Simulation summary

Ni3AuSn6 (space group R-3m), (11-20) surface, 8.5 Å film | r2SCAN | density of electronic states g(E) within roughly 0.2 eV on either side of the Fermi level: 0.426 states/eV per atom
Ta3Ru4Al (space group R-3m, rhombohedral) | HSE06 | density of electronic states g(E) within roughly 0.2 eV on either side of the Fermi level: 0.580 states/eV per atom